Calculated properties

hybrid DFT (HSE06) predicts that the Al–Si complex (Al_Si–Si_C) in 4H-silicon carbide (4H polytype, charge 0, spin 1/2, on the quasi-cubic site of C and the quasi-cubic site of Si, about C3v symmetry, nucleus: C with 3 Si at 1.85 to 1.87 Å and 1 Al at 1.93 Å, 3.14 Å from the atom with the most spin, mean of 3 alike) has a principal ¹³C hyperfine value (smallest in size) of 16.5 MHz, a principal ¹³C hyperfine value (middle in size) of 16.7 MHz, a principal ¹³C hyperfine value (largest in size) of 34.8 MHz and a core-polarization part of the isotropic ¹³C hyperfine coupling of -6.23 MHz.

hybrid DFT (HSE06) predicts that substitutional Mo (Mo_C) in carbon [Fd-3m, cubic] (charge +1, spin 1/2, about C2v symmetry, nucleus: C with 4 C at 1.52 to 1.55 Å, 3.97 Å from the atom with the most spin, mean of 4 alike) has a principal ¹³C hyperfine value (smallest in size) of 1.01 MHz, a principal ¹³C hyperfine value (middle in size) of 1.08 MHz, a principal ¹³C hyperfine value (largest in size) of 2.52 MHz and a core-polarization part of the isotropic ¹³C hyperfine coupling of -0.18 MHz.